Q: What does r2SCAN give for substitutional nitrogen on the oxygen site (N_{O}) (site 5 of 7) in Mg4Zn3O7 [R3m] (14.3% N-doped)?
A: The total spin moment per cell is 0.975 μB and the largest local spin magnetic moment μ_spin is 0.628 μB.

Task: estimate the MS1 result for ScSb5Se3Te6 [Cm] (remark: doubtful: it includes the strain energy of another functional's geometry).
Answer: formation enthalpy -0.37 eV per atom

Task: estimate the r2SCAN result for the (11-20) Ca2BiSb surface [R3m] (film 7.3 angstroms in thickness).
Answer: valence band maximum below the vacuum level 3.85 eV

Task: estimate the PBEsol result for BaFeTeO6 [P312].
Answer: largest local spin magnetic moment μ_spin 1.631 μB